{"compound": "gas-phase reaction PdCl2(tmeda) → PdCl2 + tmeda", "system": "tmeda: tetramethylethylenediamine", "method": "a collision-limit estimate on ωB97M(2)//PBE0-D3(BJ)", "remark": "not checked against measurements; far from the other functionals; spin-orbit coupling is treated only roughly", "log10 of an upper bound on the high-pressure rate constant in s⁻¹ at 200 °C": -18.6, "log10 of an upper bound on the high-pressure rate constant in s⁻¹ at 300 °C": -11.9, "log10 of an upper bound on the high-pressure rate constant in s⁻¹ at 400 °C": -7.3}
{"compound": "gas-phase reaction Sb(SiMe3)Cl2 → SbCl2 + SiMe3", "method": "a collision-limit estimate on ωB97M(2)//PBE0-D3(BJ)", "remark": "not checked against measurements", "log10 of an upper bound on the high-pressure rate constant in s⁻¹ at 200 °C": -8.9, "log10 of an upper bound on the high-pressure rate constant in s⁻¹ at 300 °C": -4.0, "log10 of an upper bound on the high-pressure rate constant in s⁻¹ at 400 °C": -0.6}
{"compound": "gas-phase reaction NbF5(NHMe2) → NbF5 + HNMe2", "method": "a collision-limit estimate on r2SCAN-D4//PBE0-D3(BJ)", "remark": "not checked against measurements", "log10 of an upper bound on the high-pressure rate constant in s⁻¹ at 200 °C": 4.2, "log10 of an upper bound on the high-pressure rate constant in s⁻¹ at 300 °C": 6.6, "log10 of an upper bound on the high-pressure rate constant in s⁻¹ at 400 °C": 8.3}
{"compound": "gas-phase reaction [GaH2(NH2)]2 → 2 GaH2(NH2)", "method": "a collision-limit estimate on PBE0-D3(BJ)", "remark": "not checked against measurements", "log10 of an upper bound on the high-pressure rate constant in s⁻¹ at 200 °C": -1.5, "log10 of an upper bound on the high-pressure rate constant in s⁻¹ at 300 °C": 2.1, "log10 of an upper bound on the high-pressure rate constant in s⁻¹ at 400 °C": 4.7}
{"compound": "gas-phase reaction HfCp(NEt2)3 → HfCp(NEt2)2 + NEt2", "method": "a collision-limit estimate on PBE0-D3(BJ)", "remark": "not checked against measurements", "log10 of an upper bound on the high-pressure rate constant in s⁻¹ at 200 °C": -17.4, "log10 of an upper bound on the high-pressure rate constant in s⁻¹ at 300 °C": -10.7, "log10 of an upper bound on the high-pressure rate constant in s⁻¹ at 400 °C": -6.0}
{"compound": "gas-phase reaction Ge(mmp)2 → Ge(mmp) + mmp", "system": "mmp: 1-methoxy-2-methyl-2-propoxo", "method": "a collision-limit estimate on ωB97M-V//PBE0-D3(BJ)", "remark": "not checked against measurements", "log10 of an upper bound on the high-pressure rate constant in s⁻¹ at 200 °C": -23.2, "log10 of an upper bound on the high-pressure rate constant in s⁻¹ at 300 °C": -15.4, "log10 of an upper bound on the high-pressure rate constant in s⁻¹ at 400 °C": -9.9}
{"compound": "gas-phase reaction SeMe(hmds) → SeMe + hmds", "system": "hmds: bis(trimethylsilyl)amido", "method": "a collision-limit estimate on PBE0-D3(BJ)", "remark": "not checked against measurements", "log10 of an upper bound on the high-pressure rate constant in s⁻¹ at 200 °C": -8.0, "log10 of an upper bound on the high-pressure rate constant in s⁻¹ at 300 °C": -3.1, "log10 of an upper bound on the high-pressure rate constant in s⁻¹ at 400 °C": 0.2}
{"compound": "gas-phase reaction BHI2 → BI2 + H", "method": "a collision-limit estimate on r2SCAN-D4//PBE0-D3(BJ)", "remark": "not checked against measurements", "log10 of an upper bound on the high-pressure rate constant in s⁻¹ at 200 °C": -27.4, "log10 of an upper bound on the high-pressure rate constant in s⁻¹ at 300 °C": -19.7, "log10 of an upper bound on the high-pressure rate constant in s⁻¹ at 400 °C": -14.3}
{"compound": "gas-phase reaction Ta(OH) → Ta + OH", "method": "a collision-limit estimate on ωB97M(2)//PBE0-D3(BJ)", "remark": "not checked against measurements; spin-orbit coupling is treated only roughly", "log10 of an upper bound on the high-pressure rate constant in s⁻¹ at 200 °C": -34.9, "log10 of an upper bound on the high-pressure rate constant in s⁻¹ at 300 °C": -26.0, "log10 of an upper bound on the high-pressure rate constant in s⁻¹ at 400 °C": -19.8}
{"compound": "gas-phase reaction Ir(OAc)3 → Ir(OAc)2 + OAc", "method": "a collision-limit estimate on r2SCAN-D4//PBE0-D3(BJ)", "remark": "not checked against measurements", "log10 of an upper bound on the high-pressure rate constant in s⁻¹ at 200 °C": -13.7, "log10 of an upper bound on the high-pressure rate constant in s⁻¹ at 300 °C": -7.8, "log10 of an upper bound on the high-pressure rate constant in s⁻¹ at 400 °C": -3.6}
{"compound": "the gas-phase reaction InCl2(acac) → InCl2 + acac", "system": "acac: acetylacetonato", "method": "a collision-limit estimate on r2SCAN-D4//PBE0-D3(BJ)", "remark": "not checked against measurements", "log10 of an upper bound on the high-pressure rate constant in s⁻¹ at 200 °C": -18.1, "log10 of an upper bound on the high-pressure rate constant in s⁻¹ at 300 °C": -11.3, "log10 of an upper bound on the high-pressure rate constant in s⁻¹ at 400 °C": -6.5}
{"compound": "gas-phase reaction Sn(NEtMe)4 → Sn(NEtMe)3 + NEtMe", "method": "a collision-limit estimate on r2SCAN-D4//PBE0-D3(BJ)", "remark": "not checked against measurements", "log10 of an upper bound on the high-pressure rate constant in s⁻¹ at 200 °C": 0.2, "log10 of an upper bound on the high-pressure rate constant in s⁻¹ at 300 °C": 3.8, "log10 of an upper bound on the high-pressure rate constant in s⁻¹ at 400 °C": 6.3}